- YInSe3 (space group R3m): r²SCAN+rVV10 hole mass (in the ab plane) 0.74 m_e, hole mass (along c) 11 m_e
- PaO2I (space group Cmcm, no. 63): r²SCAN+rVV10 electrons per atom (filled shells, Pa 6d) 1.7, band centre from the valence band top (filled shells, Pa 6d) -4.33 eV, electrons per atom (filled shells, Pa 5f) 1.5, band centre from the valence band top (filled shells, Pa 5f) -3.07 eV, electrons per atom (filled shells, O 2p) 4.5, band centre from the valence band top (filled shells, O 2p) -3.78 eV